DFT results

Calculations on Li₂Ti₃Pd₂AuIn₂Al(0 0 1) surface (space group No. 119) with r2SCAN (remark: may be polar) yield a surface energy of 1.56 J/m2.
With r2SCAN, we obtain for the (10-13) surface of Mg2Mn2Al4Mo3O16 (space group P63mc) (remark: may be polar) a surface energy of 1.46 J/m2.
Calculations on Fe₂CoNi(1 0 1) surface (space group No. 123) with r2SCAN yield a surface energy of 2.42 J/m2.
With r2SCAN, we obtain for Mn₃Al₁₈C₁₁(1 0 0) surface (space group No. 13) a surface energy of 1.18 J/m2.
Calculations on LaYSn₂O₇(0 1 0) surface (space group No. 74) with r2SCAN yield a surface energy of 1.32 J/m2.
With r2SCAN, we obtain for CaPdO₃(0 0 1) surface (space group No. 63) a surface energy of 1.62 J/m2.
Calculations on NF₃(3 2 1) surface (space group No. 217) with r2SCAN+rVV10 yield a surface energy of 0.05 J/m2.
With r2SCAN, we obtain for fluorite-type PtAl₂(3 3 1) surface (space group No. 225) a surface energy of 1.49 J/m2.
With r2SCAN, we obtain for MgGaAlO₄(0 0 1) surface (space group No. 91) a surface energy of 1.84 J/m2.
Calculations on BaPt₂Au(0001) surface (space group No. 166) with PBEsol yield a surface energy of 0.81 J/m2.
With r2SCAN, we obtain for Cu₁₂Si₃S₈(3 3 1) surface (space group No. 225) (remark: perhaps lowered by a distortion) a surface energy of 0.36 J/m2.
Calculations on MnNi₄Al₂Ge(0001) surface (space group No. 166) with r2SCAN yield a surface energy of 1.49 J/m2.